Simulation summary

r2SCAN+rVV10 predicts that (2×1)-reconstructed Ge(100) with OH/H-capped dimers (one of each per dimer, every OH on the same side of the row) after OH→F exchange of 0.8 per nm² (1.28 nm² cell) (remark: from a provisional projection) has a ⟨ICOHP⟩ of F–Ge bonds, added F bound to 1 Ge of -6.63 eV and an average F–Ge ICOBI of added F atoms coordinated to 1 Ge of 0.65.